According to rev-vdW-DF2, the loss of one H atom from adsorbed H2O to the Rh(111) surface, leaving OH* and H*, at a CH2CHCH2 precoverage of 3.0 per nm² (cell cross-section 1.01 nm^2) (remark: this method missed its lab check on clean surfaces' barriers; it binds differently on the clean surface) has a difference in gas-referenced transition-state energy between the covered and clean surfaces (covered − clean) of -0.04 eV.
According to r²SCAN+rVV10, a Si dangling bond (backed by two Si and one O) near the interface of SiO2 on Si(001) (1.2 Å into the Si from interface 1, total charge 0, reaction: Si-H + HCl → Si-Cl + H2) (remark: one path at one site in one model; the reactants have a lower arrangement; not checked against measurements) has an energy of the reaction's starting structure, taking the isolated uncharged passivated site plus HCl in vacuum as zero of 0.25 eV.
According to DFT (PBEsol), the band of the twist of CH2 bonded to two C (mixed with the twist of CH2 bonded to C and Si; one mode per cell) at the reacting site after the step O-H* + Si(nPr)Cl3 → O-Si(nPr)Cl2* + HCl on hydroxylated monoclinic HfO2(-111) slab carrying 2.3 bridging and 2.3 terminal OH groups per square nanometer (supercell cross-section 1.3 nm²) (remark: such values missed their lab check in r2SCAN+rVV10; the product may have lower forms) has an ω_harm of 1266 cm⁻¹.
According to DFT (r2SCAN), an isolated 0.68 nm thick (112) slab of NbAs (I41md) (6 atomic layers thick, different top and bottom surfaces, ordered adsorption of F (3.2 atoms/nm²) on the Nb-terminated top only, conduction along [11-1] at 300 K) (remark: not checked against measurements; magnetic here, unlike the bulk, perhaps spuriously; functionals differ widely on its moments; very sensitive to the Fermi level) has a conductance per unit width in the ballistic limit of 0.514 G₀/nm, a ballistic electrical conductance divided by cross-section area of 0.0586 ×10¹⁵ S/m², a ratio of ballistic conductance per cross-sectional area to that of the bulk of 1.97, an electrical conductivity normalized to the bulk value for the same constant relaxation time of 0.842 and a percentage of ballistic conductance carried by majority-spin electrons of 66 %.
According to rev-vdW-DF2, the band of the Ga-O stretch of O bonded to two Ga and two Zn (one mode per cell) at the reacting site before the step O-H* + O-ZnEt* → (O)2Zn* + C2H6 (earlier: ZnEt2 binds at O-H and loses Et as C2H6) on a-InGaZnO4 (6.9 OH/nm²) (supercell cross-section 1.2 nm²) (remark: one small patch, and a learned potential made the glass) has an avg. bond length (stretching bonds) of 1.949 Å.
According to DFT (r2SCAN), a substitutional lanthanum impurity at the zirconium site paired with hydrogen in an interstitial position (La_Zr–H_i) in monoclinic ZrO2 (P21/c) (defect charge of 0) (remark: such values missed their lab check) has an initial-state chemical shift of the oxygen 1s binding energy for one atom 3.2 Å from the centre of the defect, referenced to the perfect lattice of -0.10 eV, an initial-state chemical shift of the oxygen 1s binding energy for one atom 3.4 Å from the centre of the defect, referenced to the perfect lattice of -0.24 eV, an initial-state chemical shift of the oxygen 1s binding energy for one atom 3.5 Å from the centre of the defect, referenced to the perfect lattice of 0.07 eV, an initial-state chemical shift of the oxygen 1s binding energy for one atom 3.7 Å from the centre of the defect, referenced to the perfect lattice of 0.00 eV, an initial-state chemical shift of the oxygen 1s binding energy for one atom 3.9 Å from the centre of the defect, referenced to the perfect lattice of -0.18 eV and an initial-state chemical shift of the oxygen 1s binding energy for one atom 4.6 Å from the centre of the defect, referenced to the perfect lattice of 0.18 eV.
According to DD-r²SCAN, a substitutional aluminum impurity at the silicon site paired with a vacancy on the oxygen sublattice (Al_Si–V_O) in α-quartz SiO2 (total magnetization (μB): 0 for q = +1, 1 for q = 0, metastable minimum for q = +1) (remark: it has rearranged away from the named sites; one charge is never the lowest (negative U)) has a ΔQ (+1/0) of 9.72 amu^½ Å and a maximum displacement of any atom between the q = +1 and q = 0 geometries of 1.18 Å.
According to DFT (r2SCAN), a vacancy on the oxygen sublattice paired with hydrogen in an interstitial position (V_O–H_i) in ordered Hf0.5Zr0.5O2 (Pc) (2Hf+2Zr-coordinated O site (mean 2.19 Å), net spin polarization 0 μB in the -1 charge state and 1 μB in the -2 charge state, -2 state taken in its metastable configuration) (remark: one charge would lose its carrier to a band; such energies were too low in their lab check) has a vertical absorption energy for exciting an electron from the defect at charge -2 to the conduction band of 0.71 eV.
At the DFT (PBEsol) level, B diffusion along the coincidence interface of Rh(111) with Si-terminated 3C-SiC(111) (matched at 4:3 surface cells, rotated by 30°, SiC strained by 0.7% and 0.7%) (remark: the same calculation in r2SCAN missed its lab check; an idealized interface) shows a segregation energy relative to the most stable site in bulk Rh (negative = favourable) of -0.27 eV.
According to r²SCAN+rVV10, Ho-doped monoclinic ZrO2 (P21/c) with Ho on 6.25% of cation sites and charge-compensating vacancies on 1.56% of O sites (zero stress, one Zr30Ho2O63 special quasirandom structure (SQS)) has an average Bader charge of Ho of 2.20 e, an average Bader charge of Zr of 2.68 e and an average Bader charge of O of -1.35 e.
According to DD-RSH-CAM, a substitutional bromine impurity at the nitrogen site (Br_N) in ordered Ga0.125Al0.875N (Cm) (ordered alloy, Wyckoff position 4b coordinated by 3 Al and 1 Ga atoms at 1.90 Å on average) has a Br–Al nearest-neighbour bond length for charge +2 of 2.34 Å, a Br off-site displacement, q = +2 of 0.11 Å, a Br–Al nearest-neighbour bond length for charge +1 of 2.34 Å, a Br off-site displacement, q = +1 of 0.14 Å, a Br–Al nearest-neighbour bond length for charge 0 of 2.34 Å and a Br off-site displacement, q = 0 of 0.18 Å.
At the DFT (PBEsol) level, diffusion of the Si self-interstitial along the coincidence interface of tetragonal MoSi2(110) with Ta-terminated WC-type TaN(0001) (coincidence-site match of 4:9 surface cells, θ = 0.1°, TaN strain 2.8%, 2.5%) (remark: the same calculation in r2SCAN missed its lab check; an idealized interface) shows a ΔEm ([-111]) of 0.95 eV, an in-plane diffusion barrier ⊥ [-111] of 0.95 eV, a minimum migration barrier over directions, relative to the bulk value of 0.53 eV and a migration barrier in the easiest direction minus the bulk's, plus the segregation energy of -1.44 eV.
At the ωB97M-V//ωB97X-D3(BJ) level, the gas-phase dissociative ionization e⁻ + NbCl5(NCMe) → NbCl4(NCMe) + Cl⁺ + 2 e⁻ (NCMe: acetonitrile) (remark: not checked against measurements) shows a thermochemical threshold at 0 K of 15.67 eV.
According to optB86b-vdW on r²SCAN geometries, a substitutional cobalt impurity at the hafnium site (Co_Hf) in HfB2 (P6/mmm) (chemical potentials bounded by the elemental phases or spontaneous vacancy formation, competing compounds not considered) (remark: not checked against measurements; may not be converged with the cell's size) has a solution energy of Co under Hf-rich conditions, relative to bulk Co of 4.54 eV and a solution energy of Co under B-rich conditions, relative to bulk Co of 1.42 eV.
At the hybrid DFT (HSE06) level, Ca on Ga's site next to Li on Ga's site in beta-Ga2O3 (C2/m) (charge 0, spin 1/2, on the Ga site with 4 O at a mean 1.84 Å and the Ga site with 6 O at a mean 2.00 Å, about C1 symmetry, nucleus: O with 3 Ga at 1.84 to 1.94 Å, 2.57 Å from the atom with the most spin) shows a ¹⁷O A_iso of -3.53 MHz, an axial component of the ¹⁷O hyperfine tensor, (A∥ − A_iso)/2 of -2.41 MHz, a CQ(¹⁷O) of 7.04 MHz, an electric field gradient asymmetry parameter of 0.16, a local spin population from Voronoi analysis of 0.012 electrons and a site-projected net spin of s character (PAW sphere) of 0.001 electrons.
According to hybrid DFT (HSE06), an O vacancy with added Cl near the interface of amorphous HfO2 on amorphous InGaZnO4 (0.0 Å into the amorphous HfO2 from interface 1) (remark: one site in one model) has a spin-only total magnetic moment of the supercell, charge state +1 of 0.00 μ_B, a nearest-neighbor distance of the Cl atom, to Zn, charge state +1 of 2.436 Å and an IAO charge of the Cl atom, charge state +1 of -0.38 e.
According to RPBE on rescaled rev-vdW-DF2 geometries, Rh in place of one Ta atom 0.6 Å below the N-terminated ε-TaN(10-11) surface (remark: the same calculation in rev-vdW-DF2 missed its lab check on pure metals; reference state: metastable, as a structure with a displaced host atom lies lower) has a solute segregation energy (zero at the corresponding site 3.7 Å deep, negative where this site is more stable) of -2.74 eV.
According to rev-vdW-DF2, Al(CH3)2Cl adsorbed on Cl-precovered (10.0 nm⁻²) Al-terminated Al3Ti(110) (cell cross-section 1.4 nm^2) (remark: the surface itself rearranges; the layer rearranges into a lower form than its reference; an adsorbed state may be short-lived; may include a further rebuilding of the surface) has a net Bader charge of the adsorbate of -0.80 e, a Δφ on adsorption of -0.02 eV and an ω_max of the adsorbate (harmonic) of 3062 cm⁻¹.
At the RPBE on PBEsol geometries level, Cr solute substituting for Au at the 60° dislocation with Burgers vector 1/2⟨110⟩ in Au (Fm-3m) (b = 1/2⟨110⟩, line direction ⟨110⟩, slip plane (111), defect spacing of 8.7 Å along the line) (remark: the same calculation in r2SCAN missed its lab check in other metals; only the best place tried, as it's hardly bound or is repelled) shows a defect–dislocation interaction energy, with attraction counted as positive of 0.00 eV.
According to HSE06 ΔSCF on r²SCAN+rVV10 geometries, a Mo atom (bonded to 6 F, and to O of the surface) of intact adsorbed MoF6 on clean hexagonal La2O3(0001) (adsorbate coverage of 0.83 per nm²) (remark: not checked against measurements; partly dissociated, with a bond stretched by over 18%; at best metastable, as a reacted form is lower; a bond of the surface opens; a little less sure, as it converged slowly; less sure for a transition metal in a compound) has a XPS chemical shift of Mo 3d5/2 vs. Mo bonded to 6 F in MoF6(g) of -5.24 eV.
At the r²SCAN+rVV10//rev-vdW-DF2 level, SiF* on Si/Ti-terminated Ti5Si3(0001) (cell cross-section 1.44 nm^2) (remark: not checked against measurements; a forced packing, past saturation; run without spin, with rev-vdW-DF2's change with spin added; the program warned about an electronic state) shows an adlayer formation energy per adsorbate at 15.3 nm⁻², from HF(g), SiH4(g) and H2(g) of -1.18 eV.
At the HISS level, a nitrogen-on-boron antisite (N_B) in cubic BN (spin magnetic moments of 0 and 1 μB in charge states +2 and +1, respectively) (remark: such values missed their lab check) shows a vertical emission energy for recombination of a conduction band electron with the defect in charge state +2 of 1.34 eV, a vertical absorption energy for exciting an electron from the defect at charge +1 to the conduction band of 6.55 eV, a vertical transition energy for radiative hole capture, initial charge state +1 of 0.11 eV and a Franck-Condon photoionization energy for hole release from charge +2 of 5.31 eV.
According to r²SCAN molecular dynamics, the recoil ejection of MoN from the surface of initially clean Mo(110) with 4.8 N atoms added per nm² (10.92 eV outward recoil normal to the surface applied to all of MoN including shared ligands, one trajectory, 10 Mo-Mo, 1 Mo-N, 2 N-Mo bonds to the surface, Mo 0.94 Å below the highest atom, A = 0.84 nm², T = 0 K, fragment tracked as kicked atoms plus retained ligands, lost pieces excluded) has a sphere-projected magnetic moment of the leaving fragment at 143.53 fs of 4.41 μ_B and a sphere-projected magnetic moment of the leaving fragment at 191.17 fs of 4.50 μ_B.
At the DFT (r2SCAN) level, a P-site vacancy close to the Al2O3/InP(001) interface (In-terminated substrate) (8.0 Å deep in InP, measured from interface 1 (upper cation-terminated (001) face of InP against Al2O3), 4 In neighbours) (remark: one site in one model; the same calculation in HSE06 missed its lab check) shows a defect transition level (+1/-1) above EV of InP of 0.77 eV.
According to LC-ωPBE-D3(BJ)/SMD//B3LYP-D4, AlCl2(H2O)–SbH2 + H3O⁺(aq) (Al–Sb acid hydrolysis, AlSb cluster model) (reactants plus 3 explicit H2O, etchant conc. 1 M, hydrolysis route) (remark: this method missed its lab check; the metal has fewer neighbors than in many solids, so may react far more easily than its film; the metal may hold too few waters; ωB97M-V's barriers on metals are below measured ones) has a Gibbs free energy of activation ΔG‡ at 25 °C for the greatest climb from the reactants or any previously reached minimum of 36.3 kJ mol⁻¹ and a log10(k_Eyring/s⁻¹) per bond at 25 °C with 1 mol/L etchant of 6.4.
According to DFT (r2SCAN), CaAu2 (Imma) (remark: not checked against measurements) has a λ of 0.324, an electron–phonon transport coupling parameter λtr for current along a of 0.313, a λtr (∥ b) of 0.331, a transport EPC constant λtr (c axis) of 0.314 and an ωln (log-averaged phonon frequency) of 6.39 meV.
At the DFT (r2SCAN) level, Zn migration by the vacancy mechanism in V2N (P-31m) (on V's site, paired with a vacancy of V) (remark: this method missed its lab check; a structure wasn't relaxed in its final electronic state) shows a Q at fixed vacancy concentration of 2.45 eV.
According to DFT (r2SCAN), In at the Σ13 (31-40)[0001] symmetric tilt grain boundary in hcp Ru (substituting for Ru 0.7 Å from the boundary plane, one solute atom per 0.83 nm²) (remark: this method missed its lab check) has a solute binding energy relative to a substitutional site in bulk Ru, negative if bound of -0.63 eV.
According to HSE06 ΔSCF, an Al atom (bonded to 3 N at 1.85 to 1.89 Å; 2.0 Å from the defect's centre; 5.8 Å into the Al0.25Ga0.75N from the interface at the metal face (0001) of Al0.25Ga0.75N) at an N vacancy (charge +1; 5.8 Å into the Al0.25Ga0.75N from the interface at the N face (000-1) of Al0.25Ga0.75N) in a stack of Al0.25Ga0.75N/Si3N4 heterostructure formed on the polar surfaces of Al0.25Ga0.75N (remark: atoms' shifts narrowly missed their lab check; one small model of the interface; the frozen core made Al's shifts 12% off in test molecules) has a change in the same atom's Al 2p binding energy on introducing the defect of 0.64 eV.
According to r²SCAN ΔSCF on r²SCAN+rVV10 geometries, a C atom (in CH3; bonded to 3 H, and to Si of the surface) of reacted AlMe2(OiPr) (split into C4H10AlClO (with Cl from the slab, with no bond to the surface) and CH3 (on Si)) on fully Cl-covered Si(111) (one terminal Cl per top Si) (adsorbate coverage of 0.87 per nm²) (remark: its lab check passed, but had no case like this; other products may be lower) has an EB(C 1s) (adsorbate-free surface E_vac = 0, calibrated to one experimental line) of 288.94 eV.
At the DFT (r2SCAN) level, As on Ga's site next to Ga on As's site in zinc-blende GaAs (F-43m) (charge 0) (remark: such values missed their lab check; one k-point can split like atoms by about 0.3 eV) shows an initial-state chemical shift of the arsenic 3d binding energy for one atom 1.2 Å from the centre of the defect, referenced to the perfect lattice of 1.54 eV, an average change in arsenic 3d binding energy from its perfect-crystal value for 3 atoms 3.2 Å from the defect center (initial-state approximation) of 0.64 eV and an average change in arsenic 3d binding energy from its perfect-crystal value for 3 atoms 5.0 Å from the defect center (initial-state approximation) of -0.16 eV.
At the DFT (r2SCAN) level, the O atom (of those within 4 Å) whose 1s level changes most at interstitial H (charge -1) in amorphous In2O3 (remark: such values missed their lab check; a learned potential made the glass; some sites aren't minima in HSE06; some sites include a lasting rearrangement of the glass; most sites probably have a lower form) shows an average absolute ¹⁷O quadrupole coupling constant C_Q for 28 sites of 3.16 MHz, a smallest magnitude of C_Q = e²qQ/h for ¹⁷O among 28 sites of 0.93 MHz, an unsigned ¹⁷O QCC (C_Q), max. over 28 sites of 4.80 MHz, a ¹⁷O C_Q magnitude std. dev. (1σ, 28 sites) of 1.09 MHz, a mean absolute value of C_Q(O-17) over the 10 sites bonded to 3 In of 4.21 MHz and a mean absolute value of C_Q(O-17) over the 18 sites bonded to 4 In of 2.57 MHz.